At the PBEsol level, a 2D sheet of SnHgSeTe (biaxial in-plane strain ε = +0.75%) shows a mean nearest-neighbour (NN) spacing of 2.763 Å, a thickness excluding van der Waals radii of 4.952 Å, a d$_{min}$(Te–first shell) of 2.718 Å and a maximum first-shell Te–neighbour separation r$_{max}$ of 2.718 Å.
According to PBEsol, Sc3InN4 (R-3m) (-3% biaxial strain in the (0001) plane, other dimensions held) has a mean nearest-neighbour (NN) spacing of 2.201 Å, a d$_{min}$(In–first shell) of 2.261 Å and a maximum first-shell In–neighbour separation r$_{max}$ of 2.261 Å.
According to PBEsol, Ag4CuAl5 (P-6m2) (+3.38% shear strain between [11-20] and [0001]) has a mean nearest-neighbour (NN) spacing of 2.669 Å, a d$_{min}$(Ag–first shell) of 2.729 Å and a maximum first-shell Ag–neighbour separation r$_{max}$ of 2.898 Å.
At the PBE level, LaScAl2O6 (P4/mmm) (on the lattice of LaYAl2O6) shows a mean nearest-neighbour (NN) spacing of 2.018 Å and a mean distance between the scandium site and the 12 closest atoms of 2.621 Å.
At the PBEsol level, PdAu (R$\bar{3}$m, #166) ((0001) plane strained biaxially by +2.25%, remaining dimensions unchanged) shows a mean nearest-neighbour (NN) spacing of 2.828 Å, a d$_{min}$(Au–first shell) of 2.828 Å and a maximum first-shell Au–neighbour separation r$_{max}$ of 2.881 Å.
According to PBEsol, Ba$_{2}$Mn$_{3}$As$_{2}$O$_{2}$ (I4/mmm, #139) (using the Ba$_{2}$Zn$_{3}$As$_{2}$O$_{2}$ cell parameters) has a mean nearest-neighbour (NN) spacing of 2.375 Å and a mean distance between the manganese site and the 4 closest atoms of 2.304 Å.
At the PBEsol level, WMoB$_{4}$ (R$\bar{3}$m, #166) ((10$\bar{1}$0) plane strained biaxially by +1.5%, remaining dimensions unchanged) shows a mean nearest-neighbour (NN) spacing of 1.941 Å, a d$_{min}$(W–first shell) of 2.230 Å and a maximum first-shell W–neighbour separation r$_{max}$ of 2.407 Å.
At the PBEsol level, CrTiHfN$_{3}$ (P3m1, #156) ([0001] axis strained by +2.4%, remaining dimensions unchanged) shows a mean nearest-neighbour (NN) spacing of 2.125 Å, a d$_{min}$(Cr–first shell) of 2.062 Å and a maximum first-shell Cr–neighbour separation r$_{max}$ of 2.123 Å.
According to PBE, MnS (P6$_{3}$/mmc, #194) (sheared by +1.12% between the [1$\bar{1}$00] and [0001] axes) has a mean nearest-neighbour (NN) spacing of 2.520 Å, a d$_{min}$(Mn–first shell) of 2.518 Å and a maximum first-shell Mn–neighbour separation r$_{max}$ of 2.545 Å.
According to PBEsol, MnIrGa$_{2}$ (P4/mmm, #123) ([100] axis strained by +1%, remaining dimensions unchanged) has a mean nearest-neighbour (NN) spacing of 2.604 Å, a d$_{min}$(Ir–first shell) of 2.612 Å and a maximum first-shell Ir–neighbour separation r$_{max}$ of 3.241 Å.
At the PBE level, LuPtBi (F-43m) (on the lattice of LaPtBi) shows a mean nearest-neighbour (NN) spacing of 3.017 Å and a mean distance between the lutetium site and the 4 closest atoms of 3.017 Å.
At the PBEsol level, a 2D sheet of Al$_{2}$TeSe (biaxial in-plane strain ε = +1%) shows a mean nearest-neighbour (NN) spacing of 2.527 Å, a thickness excluding van der Waals radii of 5.228 Å, a d$_{min}$(Al–first shell) of 2.452 Å and a maximum first-shell Al–neighbour separation r$_{max}$ of 2.698 Å.
According to PBE, Mn$_{5}$FeSn$_{2}$ (Amm2, #38) ((010) plane strained biaxially by +2.4%, remaining dimensions unchanged) has a mean nearest-neighbour (NN) spacing of 2.528 Å, a d$_{min}$(Fe–first shell) of 2.445 Å and a maximum first-shell Fe–neighbour separation r$_{max}$ of 3.094 Å.
According to PBE, HfZrSiGeO$_{8}$ (I$\bar{4}$m2, #119) ((001) plane strained biaxially by +3.6%, remaining dimensions unchanged) has a mean nearest-neighbour (NN) spacing of 1.809 Å, a d$_{min}$(O–first shell) of 1.666 Å and a maximum first-shell O–neighbour separation r$_{max}$ of 1.782 Å.
According to PBE, SrCd$_{2}$As$_{2}$ (P$\bar{3}$m1, #164) (using the SrCd$_{2}$Sb$_{2}$ cell parameters) has a mean nearest-neighbour (NN) spacing of 3.005 Å and a mean distance between the arsenic site and the 7 closest atoms of 3.137 Å.
According to PBE, Bi$_{5}$As$_{3}$ (R3m, #160) (using the Sb$_{5}$As$_{3}$ cell parameters) has a mean nearest-neighbour (NN) spacing of 2.842 Å and a mean distance between the Bi site and its first-shell neighbors of 3.041 Å.